Calculated properties

| formula | system | theory | remark | mean number of cations bound to N | mean bond length of N [Å] | mean Bader charge of N [e] | shortest distance from O vacancy to N [Å] | shortest distance from N to N [Å] | mean change in the bond vectors far from the dopants [Å] |
|---|---|---|---|---|---|---|---|---|---|
| a free-standing (101) film of 6 cation layers cut from tetragonal (P42/nmc) HfO2 | indexed on a 3.6 × 3.6 × 5.2 Å cell, with 2 H2O taken up on each face, doped with 2 N for O and 1 O vacancy per 45 Å² cell, dopants in the second cation layer at the face with the lower vacuum level before doping | r2SCAN+rVV10 | not checked against measurements; includes the doped film's leaving its phase | 4 | 2.110 | -1.67 | 3.52 | 2.72 | 0.25 |
| isolated slab with 6 metal-atom layers built from bulk ferroelectric Pca21 Hf0.5Zr0.5O2 in the (111) orientation | polar axis c, Hf and Zr in alternate planes, with 1 × (OH⁻ added on the positive face and H⁺ added on the negative face), doped with 2 N for O and 1 O vacancy per 45 Å² cell, dopants in the middle layers | r2SCAN+rVV10 | not checked against measurements | 4 | 2.140 | -1.71 | 4.15 | 4.36 | 0.05 |